Task: estimate the scalar-relativistic Hartree-Fock result for the isolated neutral Y–Os diatomic system (lowest electronic state found, relative to the separated-atom limit) (remark: not checked against measurements).
Answer: interaction energy (0.8 Å apart) 623.5 eV, interaction energy (0.9 Å apart) 376.9 eV and interaction energy (1 Å apart) 229.4 eV

Q: What does r²SCAN on r²SCAN+rVV10 geometries give for the reaction P-O + H2 → P-H + H-O of one molecule with one P-O bond in PSG with a 1:8 P:Si atomic ratio (modeled as Si32P4O74) (at one 1.58 Å bond of the attacked PO4 unit, selected for low transition-state energy, the leaving O bridging 1 P and 1 Si at an angle of 143°) (remark: barely checked against measurements; the glass is a bond-switching model; probably about 0.2 eV too low, to judge by coupled cluster on molecules; the highest of 2 saddles; the H passes by way of another atom; a higher saddle may lie on the way)?
A: The transition-state energy (relative to the free gas and the empty glass) is 2.16 eV and the activation barrier (from the molecule's lowest state beside the bond) is 2.09 eV.

Q: What does PBEsol ΔSCF on r²SCAN+rVV10 geometries give for a Cl atom (in Cl5Si2; bonded to Si; one of 5 alike) of reacted Si2Cl6 (split into Cl5H2NSi2 (with NH2 from the slab, with no bond to the surface) and Cl (on Al)) on AlN(0001) slab with a mixed top termination of 75% Al–NH2 and 25% Al–NH3 (areal coverage of 1.00 per square nanometer) (remark: not checked against measurements; the slab has an unscreened polarization field; other products may be lower)?
A: The core-level Cl 2p3/2 binding-energy shift (relative to Cl bonded to Si in gaseous Si2Cl6) is -1.89 eV.

Q: What does rev-vdW-DF2 give for the reaction 6 Ir(s) + Si2H6(g) → 2 Ir3Si(s) + 3 H2(g) (remark: not checked against measurements)?
A: The electronic reaction energy is -3.38 eV, the reaction free energy with each gas at 1 bar (200 °C) is -4.38 eV, the reaction free energy with each gas at 1 bar (300 °C) is -4.56 eV and the reaction free energy with each gas at 1 bar (400 °C) is -4.74 eV.